Computed values

We ran rVV10 on monoclinic C2H4P4 in #9 (under 3 GPa) and found that its calculated smallest direct gap is 1.399 eV.

When orthorhombic C14H8N2Se3 in #29 is calculated with r2SCAN+D3(BJ) (remark: doubtful: the cell isn't fully relaxed), the calculated smallest direct gap is 1.333 eV.

We ran HSE06 on Ba2TlNbO6 in R-3 (+1.6% uniaxial strain along [0001], other dimensions held) and found that its calculated smallest direct gap is 3.800 eV, its energy difference ΔE with respect to the unstrained lattice is 2.578 meV/atom and its uniaxial tensile stress (negative in compression) is 3.431 GPa.

We ran HSE06 on hexagonal AlB2P3 in #186 and found that its calculated smallest direct gap is 2.009 eV.